compound & space group & system & method & electron effective mass m* [m_e] \\
\hline
ordered AgIn0.5Ga0.5Te2 & I-4 & - & HSE06 with spin-orbit coupling where it matters, over all directions & 0.09 \\
Hf2ZrN4 & Pnma & - & DFT-r2SCAN & 1.15 \\
MgGa2GeN4 & I-42m & - & HSE06 with spin-orbit coupling where it matters, over all directions & 0.23 \\
GaGeI & Cmcm & - & HSE06 with spin-orbit coupling where it matters, over all directions & 0.22 \\
ordered GaSe0.75S0.25 & P63mc & carriers: electrons & HSE06 with spin-orbit coupling where it matters, over all directions & 0.42 \\
Zn2VN3 & Cmc21 & - & HSE06 with spin-orbit coupling where it matters, over all directions & 0.82 \\
Y2MoTe3O12 & Pnma & - & r2SCAN+rVV10, without spin-orbit coupling, over all directions & 2.22 \\
Ag2HgGeSeS3 & Cm & - & r2SCAN, without spin-orbit coupling, over all directions & 0.12 \\